SG4 predicts that AgAu7CuSn2 (Cm) (remark: doubtful: it includes the strain energy of another functional's geometry) has an enthalpy of formation of -0.06 eV per atom.
PBEsol predicts that InAl4PSb4 (I-4) has an enthalpy of formation of -0.17 eV per atom.
r2SCAN+D3(BJ) predicts that Ca2SiGeO6 (Fm-3m) (remark: doubtful: it includes the strain energy of another functional's geometry) has an enthalpy of formation of -2.79 eV per atom.
PBEsol predicts that trigonal Cs2LiMnH6 (P-3m1) has an enthalpy of formation of -0.24 eV per atom.
LDA predicts that TiNbCo2Al10 (I4/mmm) (remark: doubtful: it includes the strain energy of another functional's geometry) has an enthalpy of formation of -0.43 eV per atom.
MS0 predicts that rhombohedral BaCoF6 (R-3m) (remark: doubtful: it includes the strain energy of another functional's geometry) has an enthalpy of formation of -2.53 eV per atom.
SevenNet-l3i5 (machine-learned potential) predicts that SrMgCuF8 (Cm) has an enthalpy of formation of -2.49 eV per atom.
r2SCAN predicts that WTi2Si2C5 (R3m) has an enthalpy of formation of -0.08 eV per atom.
LDA predicts that hexagonal Zr6CoIn2 (P-62m) (remark: doubtful: it includes the strain energy of another functional's geometry) has an enthalpy of formation of -0.29 eV per atom.
r2SCAN gives hexagonal La6AlTe2 (P-62m) an enthalpy of formation of -0.88 eV per atom.
PBEsol predicts that triclinic Ta8PdPt (P-1) has an enthalpy of formation of -0.19 eV per atom.
TM gives hexagonal Hf3Pd2CuZn3 (P-62m) (remark: doubtful: it includes the strain energy of another functional's geometry) an enthalpy of formation of -0.42 eV per atom.
r2SCAN+rVV10 predicts that monoclinic Sn3Ge5S3Te5 (Pm) has an enthalpy of formation of -0.19 eV per atom.
LDA gives cubic MgZnPt6 (Fm-3m) an enthalpy of formation of -0.46 eV per atom.
optB88-vdW predicts that monoclinic Cd3ZnTeSe3 (Cm) (remark: doubtful: it includes the strain energy of another functional's geometry) has an enthalpy of formation of -0.55 eV per atom.
SG4 gives tetragonal Ca4CdHg3Ge4 (I-42m) an enthalpy of formation of -0.46 eV per atom.
rev-vdW-DF2 gives NiPt3O8 (P-3m1) an enthalpy of formation of -0.65 eV per atom.
r2SCAN gives CdBiS2Cl (C2/m) an enthalpy of formation of -0.82 eV per atom.
LAK gives monoclinic PtCoNi2Ge4 (Pm) (remark: doubtful: it includes the strain energy of another functional's geometry) an enthalpy of formation of -0.16 eV per atom.
HSE06 gives monoclinic CoCuAl (P2_1/m) (remark: doubtful: it includes the strain energy of another functional's geometry) an enthalpy of formation of -0.26 eV per atom.
PBEsol gives monoclinic Ti2Ta2Nb2C3 (C2/m) an enthalpy of formation of -0.63 eV per atom.
PBEsol predicts that tetragonal Mg2Rh5AlB2 (P4/mbm) has an enthalpy of formation of -0.72 eV per atom.
HSE06 gives hexagonal Zr3Pt2NiAl3 (P-62m) (remark: doubtful: it includes the strain energy of another functional's geometry) an enthalpy of formation of -1.05 eV per atom.
AM05 predicts that tetragonal RuAgO4 (I4_1/a) (remark: doubtful: it includes the strain energy of another functional's geometry) has an enthalpy of formation of -0.55 eV per atom.
PET-OMat-S (machine-learned potential) predicts that orthorhombic Hg3STe2 (Imm2) has an enthalpy of formation of -0.14 eV per atom.
HSE06 predicts that hexagonal Sc6Zr2Ag (P-62m) (remark: doubtful: it includes the strain energy of another functional's geometry) has an enthalpy of formation of -0.06 eV per atom.
r2SCAN predicts that ZrPt8 (I4/mmm) has an enthalpy of formation of -0.55 eV per atom.
LDA predicts that tetragonal YScAs (P4/nmm) (remark: doubtful: it includes the strain energy of another functional's geometry) has an enthalpy of formation of -1.12 eV per atom.
rVV10 gives rhombohedral TaNb3S8 (R-3m) an enthalpy of formation of -1.14 eV per atom.
MACE-MPA-0+D3(BJ) (machine-learned potential) gives Lu4Sc2IrO12 (P1) an enthalpy of formation of -3.26 eV per atom.
r2SCAN predicts that tetragonal W3Mo2Si10 (I4/mmm) has an enthalpy of formation of -0.38 eV per atom.
LDA gives monoclinic RbHgF2Br (P2_1/m) (remark: doubtful: it includes the strain energy of another functional's geometry) an enthalpy of formation of -1.96 eV per atom.